Simulation summary

H2 adsorbed on CH3-terminated Si(111), with one CH3 on each top Si atom, coverage 0.87 per nm², intact | rev-vdW-DF2//r2SCAN+rVV10 (remark: not checked against measurements) | adsorption energy (negative if bound): -0.04 eV
atomic Br adsorbed on Si-terminated NbSi2(10-12) precovered with 15.6 Si per nm², 1.53 nm² cell | rev-vdW-DF2 (remark: this method missed its lab check on clean surfaces; the surface itself rearranges; the layer rearranges into a lower form than its reference; an adsorbed state may be short-lived; the layer has a lower arrangement that the search missed; the layer is metastable) | adsorption energy E_ads (negative = bound): -3.24 eV | adsorption energy relative to that on the clean surface (positive = destabilized): 0.02 eV
Co(acac)2 adsorbed on Si-terminated CoSi2(111) precovered with 2.7 N(CH3)2 per nm², 1.49 nm² cell, acac: acetylacetonate | rev-vdW-DF2 (remark: this method missed its lab check on clean surfaces) | adsorption energy E_ads (negative = bound): -1.57 eV | adsorption energy relative to that on the clean surface (positive = destabilized): 0.41 eV
SiMe3Cl adsorbed on GaN(0001), with three Cl for every four top Ga atoms, coverage 0.95 per nm², intact | HSE06-D3//r2SCAN+rVV10 (remark: not checked against measurements; the slab has an unscreened polarization field) | adsorption energy (negative if bound): -0.45 eV
CO adsorbed on Pt(111), with a quarter layer of O in fcc hollows (2×2), coverage 0.94 per nm², intact | RPBE (remark: not checked against measurements; at best metastable, as a reacted form is lower in r2SCAN+rVV10; a bond of the surface opens) | adsorption energy (negative if bound): -1.36 eV
acetic acid adsorbed on fluorinated monoclinic ZrO2(001), with 7.5 bridging F per nm², coverage 0.93 per nm², intact | HSE06-D3//r2SCAN+rVV10 (remark: not checked against measurements) | adsorption energy (negative if bound): -1.53 eV
SiH2Cl2 adsorbed on AlN(0001), with OH on three in four of the top Al atoms and H2O on the rest, coverage 1.00 per nm², intact | r2SCAN+rVV10 (remark: not checked against measurements; the slab has an unscreened polarization field; the surface is metastable, as it has a lower form; at best metastable, as a reacted form is lower in r2SCAN+rVV10; a bond of the surface opens) | adsorption energy (negative if bound): -0.67 eV
H2O2* on Ir(111) at an acac precoverage of 3.1 nm⁻², 1.61 nm² cell, acac: acetylacetonate | rev-vdW-DF2 (remark: this method missed its lab check on clean surfaces; the layer has a lower arrangement that the search missed; the search may have missed a lower arrangement of the layer) | adsorption energy E_ads (negative = bound): -0.45 eV
Al(CH3)2Cl* on Al-terminated θ-CuAl2(001) with 2.2 dmap/nm², 1.83 nm² cell, dmap: 1-dimethylamino-2-propoxide | RPBE//rev-vdW-DF2 (remark: the same calculation in rev-vdW-DF2 missed its lab check on clean surfaces; the surface itself rearranges) | adsorption energy E_ads (negative = bound): -0.41 eV
atom of iodine bound to the aluminum-terminated (110) face of Al3Ta already covered with 8.6 carbon atoms per square nanometer, 1.4 nm² cell | optB88-vdW//rev-vdW-DF2 (remark: the same calculation in rev-vdW-DF2 missed its lab check on clean surfaces; the surface itself rearranges; the layer rearranges into a lower form than its reference; the layer has a lower arrangement that the search missed; may include a further rebuilding of the surface) | adsorption energy E_ads (negative = bound): -3.79 eV
adsorbed AsH3 on fluorinated bixbyite-phase In2O3(111) with a bridging F density of 3.4 nm⁻², coverage 0.56 per nm², intact | r2SCAN+rVV10 (remark: not checked against measurements) | adsorption energy (negative if bound): -0.73 eV
SiHMe3 adsorbed on fluorinated rutile TiO2(110), with 5.2 terminal F and 5.2 bridging F per nm², coverage 0.87 per nm², intact | RPBE-D3//r2SCAN+rVV10 (remark: not checked against measurements; depends on the slab's thickness; the surface is metastable, as it has a lower form; at best metastable, as a reacted form is lower in r2SCAN+rVV10) | adsorption energy (negative if bound): -0.36 eV
InMe3 adsorbed on α-quartz SiO2(0001) with 9.7 F per nm², coverage 0.70 per nm², intact | HSE06-D3//r2SCAN+rVV10 (remark: not checked against measurements) | adsorption energy (negative if bound): -0.43 eV
Pt(CH2CHCH2)2 adsorbed on Si-terminated PtSi(011) (axes b < a < c) precovered with 2.5 H per nm², 1.58 nm² cell | RPBE//rev-vdW-DF2 (remark: the same calculation in rev-vdW-DF2 missed its lab check on clean surfaces) | adsorption energy E_ads (negative = bound): -2.30 eV | adsorption energy relative to that on the clean surface (positive = destabilized): 0.11 eV
SiMe4 adsorbed on amorphous HfO2 with 6.7 F per nm², coverage 0.84 per nm², intact | ωB97M-V//r2SCAN+rVV10 (remark: not checked against measurements; one small patch, and a learned potential made the glass; the surface is metastable, as it has a lower form) | adsorption energy (negative if bound): -0.72 eV
SiH4 adsorbed on Si-terminated NiSi2(111) precovered with 15.6 Si per nm², 1.15 nm² cell | rev-vdW-DF2 (remark: this method missed its lab check on clean surfaces) | adsorption energy E_ads (negative = bound): -0.18 eV | adsorption energy relative to that on the clean surface (positive = destabilized): 0.03 eV